With DFT-LDA, we obtain for ordered SiSe1.5S0.5 (P1) (remark: doubtful: it includes the strain energy of another functional's geometry) an energy of mixing from SiSe2 and SiS2 in the C2/c structure of 4.116 meV/atom.